Simulation summary

compound, symmetry, theory, formation energy from the elements [eV/atom]
NiGa2S4, P-3m1, r2SCAN+rVV10, -0.75
SrNiP2, Cmcm, r2SCAN, -0.86